Task: estimate the HSE06, without spin-orbit coupling result for monoclinic samarium disilicate (P2₁/c) (remark: 4f levels left out).
Answer: calculated band gap in the photodiode 6.50 eV

Task: estimate the HSE06, with r2SCAN's spin-orbit correction result for triclinic CrHg₃O₆ (P-1).
Answer: calculated band gap in the photodiode 2.43 eV

Q: What does HSE06, without spin-orbit coupling give for Na2ZnSiO4 (Pc)?
A: The calculated band gap in the photodiode is 5.06 eV.

Q: What does HSE06, with r2SCAN's spin-orbit correction give for tetragonal AlCa₂O₃Br (P4/nmm) (wavelength: 150, thickness: 2000, diameter: 50, bias: 3, gap: HSE06, bands: semilocal)?
A: The calculated band gap in the photodiode is 5.68 eV.

Q: What does HSE06, with r2SCAN's spin-orbit correction give for orthorhombic perovskite yttrium scandate?
A: The calculated band gap in the photodiode is 6.33 eV.

Q: What does HSE06, with r2SCAN's spin-orbit correction give for Cs2GeI2Cl4 (I4/mmm) (wavelength: 193, thickness: 2000, diameter: 50, bias: 3, gap: HSE06, bands: semilocal, electron mobility: 30) (remark: with an input set by hand)?
A: The calculated band gap in the photodiode is 1.57 eV.

Task: estimate the HSE06, with r2SCAN's spin-orbit correction result for orthorhombic SrSCl (Immm) (wavelength: 355, thickness: 2000, diameter: 50, bias: 3, gap: HSE06, bands: semilocal, electron mobility: 2.5, hole mobility: 2.5, permittivity: 9) (remark: with an input set by hand).
Answer: calculated band gap in the photodiode 3.11 eV

Q: What does HSE06, with r2SCAN's spin-orbit correction give for triclinic PtTeBr₂ (P-1)?
A: The calculated band gap in the photodiode is 1.12 eV.

Task: estimate the HSE06, with r2SCAN's spin-orbit correction result for CsPbI3 (Pnma).
Answer: calculated band gap in the photodiode 2.48 eV

Q: What does HSE06, with r2SCAN's spin-orbit correction give for hafnon (hafnium silicate) (wavelength: 150, thickness: 2000, diameter: 80, bias: 5, gap: HSE06, bands: semilocal)?
A: The calculated band gap in the photodiode is 7.23 eV.

Q: What does HSE06, with r2SCAN's spin-orbit correction and a shift set by hand give for Tl2Sn2S5 (C2/c) (wavelength: 355, thickness: 2000, diameter: 80, bias: 5, gap: HSE06, bands: semilocal, electron mobility: 20, hole mobility: 1.5, permittivity: 10, shift: 0.7) (remark: with an input set by hand)?
A: The calculated band gap in the photodiode is 2.81 eV.

Q: What does G₀W₀@r2SCAN, with r2SCAN's spin-orbit correction give for stannite Cu2ZnSiTe4 (I-42m) (wavelength: 980, thickness: 1500, diameter: 30, bias: 3, gap: G0W0, bands: hse06)?
A: The calculated band gap in the photodiode is 0.73 eV.

Q: What does HSE06, without spin-orbit coupling give for rhombohedral aluminum carbide (R-3m)?
A: The calculated band gap in the photodiode is 2.16 eV.

Task: estimate the HSE06, with r2SCAN's spin-orbit correction result for orthorhombic ordered Bi₂Se₁.₅S₁.₅ (Pmc2₁).
Answer: calculated band gap in the photodiode 1.15 eV

Task: estimate the HSE06, with r2SCAN's spin-orbit correction result for chalcopyrite CuBSe₂ (I-42d).
Answer: calculated band gap in the photodiode 2.36 eV

Q: What does HSE06, with r2SCAN's spin-orbit correction give for orthorhombic magnesium germanium nitride (Pna2₁) (wavelength: 355, thickness: 2000, diameter: 50, bias: 3, gap: HSE06, bands: hse06)?
A: The calculated band gap in the photodiode is 4.18 eV.

Q: What does HSE06, with r2SCAN's spin-orbit correction give for cubic CdCa₃Te₄ (P-43m)?
A: The calculated band gap in the photodiode is 2.56 eV.

Task: estimate the HSE06, with r2SCAN's spin-orbit correction result for TlBi3O4Br2 (Amm2).
Answer: calculated band gap in the photodiode 2.03 eV

Q: What does HSE06, with r2SCAN's spin-orbit correction give for orthorhombic barium nitridoborate (P2₁2₁2₁)?
A: The calculated band gap in the photodiode is 3.56 eV.

Task: estimate the HSE06, with r2SCAN's spin-orbit correction result for orthorhombic InYBa₂Te₅ (Cmc2₁).
Answer: calculated band gap in the photodiode 1.17 eV

Task: estimate the HSE06, with r2SCAN's spin-orbit correction result for cubic ordered Hg₀.₇₅Zn₀.₂₅S (P-43m).
Answer: calculated band gap in the photodiode 1.01 eV

Task: estimate the HSE06, with r2SCAN's spin-orbit correction result for monoclinic FePSe (P2₁/c).
Answer: calculated band gap in the photodiode 0.94 eV

Q: What does HSE06, without spin-orbit coupling give for cubic Sc₄C₃ (I-43d)?
A: The calculated band gap in the photodiode is 0.97 eV.

Q: What does HSE06, with r2SCAN's spin-orbit correction give for NbTe4Br (P-1) (wavelength: 355, thickness: 2000, diameter: 50, bias: 3, gap: HSE06, bands: semilocal)?
A: The calculated band gap in the photodiode is 0.78 eV.